First-principles data

Within PBEsol, a 2D sheet of Ga2TeS is found to have an average in-plane Young's modulus Y2D of 66.35 N/m. Within LDA, the point defect Ti_Hf (8-fold site) in Hf5GaSn3 intermetallic (space group P6_3/mcm, hexagonal) (substituted fraction x = 1/20) is found to have a density of states within about 0.4 eV of the Fermi energy of 0.569 states/eV per atom. Within PBE, the point defect Vac_As (q = 0) in boron subarsenide (B6As) (28-atom supercell) is found to have a mean radial displacement of the defect's first coordination shell (positive outward) of 0.080 Å and a displacement d_max of the most displaced host atom of 0.228 Å. A sheet of VSnS4 (space group C2/m) (1 layer) was studied in r2SCAN+D3(BJ), where its energy of cleavage equals 0.34 J/m2. Within rev-vdW-DF2, a 2D sheet of SnBiSbTe4 (space group R3m, rhombohedral) (2L) (remark: doubtful) is found to have an E_vac − E_CBM of 4.61 eV. The (11-20) surface of Ge2SiC (space group P3m1) (7.0 Å film) was studied in PBEsol, where its surface formation energy equals 0.54 J/m2. A 2D sheet of SnGeBi4Te8 (space group C2/m, monoclinic) (1L) was studied in r2SCAN+rVV10, where its ionisation energy equals 5.13 eV. Within PBE, CoRu (space group P4/mmm) (remark: doubtful) is found to have a maximum spin magnetic moment on a single atom of 0.431 Bohr magnetons. Within r2SCAN+rVV10, TaWS2Se2 (space group P-6m2, hexagonal) (remark: doubtful) is found to have a density of states within about 0.4 eV of the Fermi energy of 0.363 states/eV per atom. Hf4ZrCN4 (space group Cm) was studied in PBEsol, where its lattice parameter a equals 5.549 Å, its b lattice parameter equals 3.204 Å and its lattice constant c equals 13.19 Å. Within r2SCAN, pyrite-type AuSb2 (001) (t_film = 13.6 Å) is found to have a density of states within about 0.2 eV of the Fermi energy of 0.359 states/eV per atom. A (100) slab of AgPt3Au2 intermetallic (space group C2, monoclinic) (t_film = 4.6 Å) was studied in PBEsol (remark: doubtful), where its density of states within about 0.2 eV of the Fermi energy equals 0.801 states/eV per atom.